DFT results

- MnNa₃H₆ (R-3): DFT (r2SCAN) calculated bandgap energy 0.83 eV
- CoNiAgIr (Pmm2), -1% uniaxial strain along [010]: DFT (r2SCAN) first-shell Ni bond distance (max.) 3.056 angstrom, mean transverse normal strain 0.316 %
- InRb₂CsCl₄ (P2/m): DFT (PBEsol) elastic-constant Debye temperature TD 152.8 K
- Mg2Ge2As3P (C2): DFT-LDA calculated bandgap energy 1.03 eV